* RbIF2 [C2/m, #12]: DFT (LDA) formation energy -2.00 eV/atom